Computed values

cubic Y<sub>2</sub>O<sub>3</sub> (Ia-3, cubic), Ca dopant on an Y site adjacent to a Ca dopant on an Y site, charge -1, spin 1/2, on the Y site with 6 O at a mean 2.28 Å and the Y site with 6 O at a mean 2.28 Å, about C1 symmetry, nucleus: O with 3 Y at 2.25 to 2.28 Å and 1 Ca at 2.31 Å, 2.93 Å from the atom with the most spin / r2SCAN on HSE06 geometries (remark: this charge is never the stable one; in a test radical the isotropic part was over 25% off the all-electron value) / Fermi contact hyperfine coupling a<sub>iso</sub> of ¹⁷O: -11.0 MHz / A<sub>dip</sub>(¹⁷O) (A∥ = A<sub>iso</sub> + 2A_dip): -12.2 MHz
monoclinic HfO2 (P21/c), Ba on Hf's site next to S on O's site, charge +4, at a 3-fold site of O, C1 symmetry, local vibrational mode: the 2nd highest of 3, mainly a stretch of O-S / PBEsol at r2SCAN's lattice (remark: its lab check passed, but had no case like this) / harmonic vibrational wavenumber: 901 cm-1
H-Ge(111) surface with each top Ge atom singly terminated, etch step (*Ge)2GeF2 + HCl(g) → (*Ge)GeClF2 + *GeH (HCl breaking the Ge-Ge back bond; once the site has reacted with 1 HF), simulation box with 1.25 nm² in-plane area / HSE06-D3(BJ)//r2SCAN+rVV10 with a ωB97M-V cluster correction (remark: r2SCAN+rVV10 missed its lab check on barriers) / ΔE‡ relative to the adsorbed reactants: 2.04 eV / transition-state energy relative to the separated reactants: 1.75 eV / activation energy of the reverse reaction: 1.98 eV
MoH2Cp2 adsorbed on Mo(110) precovered with 10.3 CO per nm², slab area 1.75 × 10⁻¹⁴ cm² per cell / r2SCAN+rVV10//rev-vdW-DF2 (remark: the same calculation in rev-vdW-DF2 missed its lab check on clean surfaces; an adsorbate's ring lies on the surface, and has nearly left its metal; an adsorbed state may be short-lived; it may split as it lands) / shift in adsorption energy vs. the clean surface (positive if weaker): 2.17 eV
sapphire (Al<sub>2</sub>O<sub>3</sub>), Co dopant on an Al site, charge +1, spin 1/2, about C3 symmetry, nucleus: Al with 6 O at 1.84 to 1.98 Å, 2.8 Å from the atom with the most spin, mean of 3 alike / PBEsol on HSE06 geometries / integrated spin magnetization in the atom's Voronoi volume: 0.001 electrons
2H-AlN, Ni dopant on an Al site, +1 charge state, spin-1, near-C_3v symmetry / hybrid DFT (HSE06) (remark: may be spin-contaminated) / net spin magnetization summed over all Al sites: 0.06 electrons / net spin magnetization summed over all N sites: 0.29 electrons / net spin magnetization summed over all Ni sites: 1.65 electrons
W on Ga's site with added H near the interface of amorphous Al2O3 on β-Ga2O3(-201), site 7.0 Å deep in the β-Ga<sub>2</sub>O<sub>3</sub> layer from interface 1 / hybrid DFT (HSE06) (remark: one site in one model; the passivant doesn't stay bonded at the defect) / total spin magnetic moment (q = +3): 1 Bohr magnetons / max. Hirshfeld spin per atom (W, q = +3): 0.78 Bohr magnetons
indium gallium oxide (amorphous, 3 In per 1 Ga), O atom (bonded to 3 In and 1 Ga; 3.43 Å from the defect) at an O vacancy holding two H (charge 0; as two H on metals; the missing O was bonded to 3 In and 1 Ga; nearest metals Ga at 2.1 Å, In at 2.2 Å, In at 2.2 Å, In at 2.3 Å and In at 3.6 Å) / LAK on r2SCAN geometries (remark: such values missed their lab check; a learned potential made the glass) / ¹⁷O quadrupolar coupling constant C_Q: -2.24 MHz
H/Si(100)-(2×1) at 1 ML coverage (one H on each dimerized Si), band of the rock of CH3 bonded to N (the 2nd highest in wavenumber of 3 such; 2 modes per cell) at the reacting site after the step Si-H* + HfCp(NMe2)3 → Si-Hf(C5H5)(NMe2)2* + HNMe2, computational cell 1.2 nm² in area / DFT (PBEsol) (remark: not checked against measurements; the product may have lower forms) / IR intensity per cell with the field normal to the surface: 2.0 km/mol
Ge/Ce co-doped tetragonal Hf<sub>0.5</sub>Zr<sub>0.5</sub>O<sub>2</sub> (P42/nmc) with 3.12% Ge and 3.12% Ce on the cation sites, zero pressure, one Hf<sub>15</sub>Zr<sub>15</sub>GeCeO<sub>64</sub> SQS / hybrid DFT (HSE06) (remark: not checked against measurements) / smallest of the three pseudocubic lattice parameters: 5.073 Å / intermediate axis length of the pseudocubic unit cell: 5.075 Å / max(a<sub>pc</sub>, b<sub>pc</sub>, c<sub>pc</sub>): 5.207 Å
antipolar orthorhombic (Pbca) ZrO2 with Ga on 12.5% of the cation sites and compensating vacancies on 3.12% of the O sites, clamped to the polar phase's (001) plane at 0% biaxial strain, in its own lowest orientation, one quasi-random Zr28Ga4O62 cell / r2SCAN+rVV10 / effective number of nearest neighbors of Ga: 5.4 / average bond length l<sub>av</sub> of Ga: 2.006 Å / effective number of nearest neighbors of Zr: 6.6 / average bond length l<sub>av</sub> of Zr: 2.143 Å / effective number of nearest neighbors of O: 3.3 / average bond length l<sub>av</sub> of O: 2.124 Å
the reaction ZrCpCl3* → ZrCl3* + (Cp)* on Si-terminated ZrSi2(021) (axes c < a < b) / harmonic transition-state theory on optB88-vdW//rev-vdW-DF2 (remark: the same calculation in rev-vdW-DF2 missed its lab check on barriers) / log10 of the forward rate constant in s⁻¹ at 200 °C: -2.1 / log10 of the forward rate constant in s⁻¹ at 300 °C: 0.6 / log10 of the forward rate constant in s⁻¹ at 400 °C: 2.6 / log10 of the backward rate constant in site⁻¹ s⁻¹ at 300 °C and unit coverages: 1.1 / reactive sticking coefficient at 300 °C (log10): -4.2
amorphous Si<sub>3</sub>N<sub>4</sub> surface terminated with 4.3 NH<sub>2</sub> and 4.3 NH per nm², etch step (*N)SiF3 + HCl(g) → *NH + SiClF3(g) (HCl breaking the last Si-N back bond; once the site has reacted with 2 HF), Si site, reactant r(Si-F) = 1.57, 1.58, 1.59 Å and r(Si-N) = 1.68 Å, rupture of the 1.68 Å bond, A<sub>cell</sub> = 1.16 nm² / RPBE//r2SCAN+rVV10 (remark: not checked against measurements; a better way to the gas may need less; its edge-sharing tetrahedra may be unusually reactive; one patch of a glass that a learned potential made; one site of one small amorphous model; the reference surface relaxed to a lower form; the surface is metastable, as it has a lower form) / desorption energy of the gas-phase product: -0.40 eV
clean β-Ga<sub>2</sub>O<sub>3</sub>(010) slab, Cl atom (bonded to 2 Ga of the surface) of reacted MoO2Cl2 (split into ClMoO2 (on Ga and O) and Cl (on Ga)), adsorbed at an areal density of 0.73/nm² / r2SCAN on r2SCAN+rVV10 geometries (remark: the surface is metastable, as it has a lower form; other products may be lower) / Bader atomic charge q(Cl) in the electronic ground state: -0.55 e / atoms-in-molecules (AIM) charge on Cl with the core vacancy present and its charge counted: 0.09 e / number of electrons gained by the adsorbate on core-hole formation from Bader analysis, which overestimates the charge transfer: 0.32
SnO<sub>2</sub> in the amorphous state, one triplet O2 molecule / PBE0-D3(BJ) on r2SCAN+rVV10 geometries (remark: not checked against measurements; a learned potential made the glass; the search can miss sites where the gas takes an electron or reacts; in some cells the gas is partly an ion, which semilocal DFT favours, or some of the gas's spin passes to the glass, or a lower path may be missing, or what the saddle joins is unconfirmed, or the barrier is only a lower bound for its path, or the top is approximate, as no saddle converged, or one of the path's saddles is unconfirmed, so the barrier may be too low) / median permeation barrier over 5 cells (highest point on the lowest-barrier path through the glass, relative to the free gas): 4.29 eV / activation energy for diffusion, from the most stable site to the top of the easiest path through the glass (median of 5 cells): 3.04 eV
indium zinc oxide (amorphous, 1 In per 3 Zn), O atom (neighbours Zn at 1.84 Å (which has 4 O), Zn at 1.84 Å (4 O), In at 2.11 Å (4 O); H at 2.26 Å; 2.26 Å from the defect) at an O vacancy with one H 4.1 Å away (charge -1; as H on metal; the missing O was bonded to 1 In and 3 Zn; the metals nearest to the vacant site are In at 1.4 Å, Zn at 1.8 Å, Zn at 2.1 Å, Zn at 2.7 Å and Zn at 3.3 Å) / LAK on r2SCAN geometries (remark: such values missed their lab check; a learned potential made the glass; it may ionize in a larger cell; metals trap two of the electrons, and in HSE06 such forms are almost never as stable as charge +1) / ¹⁷O quadrupolar coupling constant C_Q: 5.60 MHz / EFG asymmetry parameter η: 0.23
V_O–2F complex near the interface of a-ZrO<sub>2</sub> on a-Al<sub>2</sub>O<sub>3</sub>, depth in a-Al<sub>2</sub>O<sub>3</sub> = 0.1 Å, relative to interface 1 / hybrid DFT (HSE06) (remark: one site in one model; this method missed its lab check) / A<sub>iso</sub>(17O) of the atom with the highest spin population, q = +1: -51.9 MHz
mixed adlayer of H<sub>2</sub>S, SH and H on sphalerite-structure ZnS(110), formed by adsorbing one molecule per top-layer Zn and dissociating a third of the molecules, band of the wag of SH2 bonded to Zn (mixed with the rock of SH2 bonded to Zn; the lower in wavenumber of 2 such; one mode per cell) at the reacting site after the step S-H* + SiMe3(NMe2) → S-SiMe3* + HNMe2, computational cell 1.2 nm² in area / rev-vdW-DF2 (remark: not checked against measurements; the product may have lower forms) / IR intensity per cell with the field normal to the surface: 0.2 km/mol
alpha-quartz GeO2 (P3121), vacancy of Ge, net spin 0 μB at charge -2 and 1 μB at charge -3, in a metastable form at charge -2 / HISS (remark: a lower electronic state was found; one charge is never the lowest (negative U); an unsure charge correction; such values missed their lab check) / vertical absorption energy for exciting an electron from the defect at charge -3 to the conduction band: 6.87 eV
Ni<sub>2</sub>Al<sub>3</sub> (P-3m1, trigonal), V_Al–Cl complex, lowest among symmetry-inequivalent Al sites, Cl coordinated by 3 Al + 1 Ni, host Ni relaxed off ideal positions, incl. vacancy formation, Cl supplied by HCl with H<sub>2</sub> released, μ(Al) from elemental Al / r2SCAN+rVV10 on rescaled r2SCAN geometries (remark: not checked against measurements) / energy of solution ΔE<sub>sol</sub> (ZPE not included): 3.48 eV / dissolution energy with r2SCAN zero-point correction: 3.46 eV
Hf(NH<sub>2</sub>)F* → HfF* + NH<sub>2</sub>* on Hf/N-terminated HfN(100) / r2SCAN+rVV10//rev-vdW-DF2 (remark: the same calculation in rev-vdW-DF2 missed its lab check) / energy barrier for the surface reaction from the adsorbed initial state: 1.61 eV
amorphous mixed oxide of indium, gallium and zinc in the atomic proportions 1:4:1, Ga atom (bonded to 4 O at 1.81 to 1.91 Å), defect-free, melt-quenched sample 4 / DFT (r2SCAN) (remark: such values missed their lab check; a learned potential made the glass) / gallium-71 quadrupolar coupling C_Q: -24.4 MHz / EFG asymmetry parameter η: 0.13
amorphous SiO<sub>2</sub> with 4.1 OH/nm², band of the bend of OH bonded to Si (the lower in wavenumber of 2 such; 2 modes per cell) at the reacting site after the step O-H* + SiMe3(OEt) → O-SiMe2(OEt)* + CH4, computational cell 1.5 nm² in area / r2SCAN+rVV10 (remark: one small patch, and a learned potential made the glass; the product may have lower forms) / fraction of the band's vibrational character from the assigned motion: 50 %
an extra F atom in amorphous W36Si14N50, in one cell, at the most stable site, with nearby atoms Si 1.64, W 2.22, N 2.58 Å away, without zero-point energy / DFT (r2SCAN) (remark: not checked against measurements; the glass itself settled at a site, which makes this unsure; a most stable site has a host atom moved to another place, and a lower one may have been missed; a learned potential made the glass) / solution energy per atom at the most stable site relative to F<sub>2</sub> gas: -4.36 eV